Simulation summary

| Crystal | Symmetry | System | Method | Result |
|---|---|---|---|---|
| L10 PtFe | P4/mmm | (110) surface, 9.5 Å film | MACE-MPA-0 (machine-learned potential) | surface energy 2.05 J/m² |
| ordered Sn₀.₂Si₀.₈C | #160 | N replacing C (NC) (site 3 of 5), 5% N substitution | PBEsol | lattice constant a 3.173 Å; lattice constant c 38.99 Å; mean distance from the doped site to its 4 nearest neighbours 1.950 Å; change in volume per atom -0.585 % |